Calculations on a (100) film of Al3P2As (about 8 Å thick ({110} on the underlying cubic axes)) with PBEsol yield an electron affinity of 4.44 eV. Calculations on a substitutional Si impurity at the Sb site ($\mathrm{Si_{Sb}}$) in K$_{2}$Sb$_{2}$Al$_{2}$O$_{7}$ (P$\bar{3}$m1) (1 in 4) with PBEsol yield a total spin moment per cell of 1 μ_B and a max. atomic spin moment m$_{s}$ of 0.227 μ_B.